Computed values

[BLYP] SrMgAuSiGe [C222_1, no. 20] (remark: doubtful: it includes the strain energy of another functional's geometry): energy of mixing from SrMgAuSi2 and SrMgAuGe2 in the I-4m2 structure = -0.650 meV/atom